Calculated properties

With r2SCAN meta-GGA, we obtain for CuPt₂Si₄ [Cc] a (ρλ)_max (worst transport axis) of 41.4 ×10⁻¹⁶ Ω m².